Simulation summary

According to HSE06, a C-on-Si antisite defect paired with Mg at the Si position (C(Si)–Mg(Si)) in 4H-silicon carbide in P6₃mc, #186 (4H polytype, charge +1, spin 3/2, on the hexagonal site of Si and the quasi-cubic site of Si, about Cs symmetry) has a net spin on all the C atoms of 2.79 electrons, a net spin on all the Mg atoms of 0.10 electrons and a net spin on all the Si atoms of 0.11 electrons.